a (0001)-oriented NiSnO3 surface in R-3, no. 148 was studied in r²SCAN+U, where its surface energy γ equals 1.00 J m-2.
Li8CoO6 in P63cm, no. 185 was studied in r²SCAN+U, with HSE06's ε∞, where its maximum electromechanical coupling coefficient k_t² equals 0.1 %, its piezoelectric voltage coefficient g33 along the direction of its maximum equals 8.9 mV m/N, its highest thin-film figure of merit for energy harvesting (e31,f²/ε) equals 0.2 GPa and its maximum thickness-shear electromechanical coupling coefficient k² equals 0.1 %.
Nd2Mn3Sb4S12 in P-1 was studied in r2SCAN meta-GGA, where its mass per unit volume equals 4.68 g/cm3 and its energy relative to the most stable decomposition products equals 10 meV per atom.
Within r²SCAN's bands fitted to HSE06's (with spin-orbit coupling), WSe2 in R3m, no. 160 is found to have an Eg of the adopted band structure in HSE06 with spin-orbit interaction of 1.09 eV.
Sc3Te2Se2 in C2/m was studied in r²SCAN+rVV10, with independent particles, where its k (film, λ = 193 nm) equals 1.50 and its refractive index n of the film at 193 nm equals 1.87.
Within HSE06 hybrid DFT, IrSb2 in P21/c is found to have a calculated smallest direct gap of 1.12 eV.
HgBeSe2 in I-42d was studied in HSE06 hybrid DFT, where its ΔHf equals -0.60 eV per atom.
Zn3Ni4Sb2O12 in C2/c, no. 15 was studied in r²SCAN+U, where its compression modulus equals 164 GPa.
Within r2SCAN meta-GGA, a (001)-oriented BaSc2F8 surface in C2/m, no. 12 is found to have a surface energy γ of 0.47 J m-2.
AgBC4N4 in P-43m, no. 215 was studied in HSE06, with r²SCAN's spin-orbit correction, where its calculated band gap energy Eg of the photodiode material equals 5.84 eV.
ordered CaTe0.5Se0.5 in R3m, no. 160 (temperature: 300, grain: 20) was studied in DFT (PBEsol), where its κL in the highest-conductivity direction (BTE, PBEsol, 300 K) equals 1.98 W/m-K, its κl,avg (300 K, isotopically pure, BTE, PBEsol) equals 1.72 W/m-K, its 4ph share of the total scattering rate of heat-carrying phonons in a PBEsol phonon BTE calculation at 300 K equals 16.1 %, its MFP above which phonons contribute half of κL at 300 K from the Boltzmann transport equation with PBEsol equals 8.4 nm, its lattice thermal conductivity along the a axis at 300 K from the Boltzmann transport equation with the PBEsol functional equals 1.98 W/m-K and its κph,b (300 K, PBEsol BTE) equals 1.98 W/m-K.
Within r²SCAN+rVV10, with independent particles, HfZr2O in C2/c, no. 15 is found to have a k (film, λ = 193 nm) of 1.99, a refractive index n of the film at 193 nm of 1.51 and an absorber thickness for OD = 3 at λ = 193 nm of 55 nm.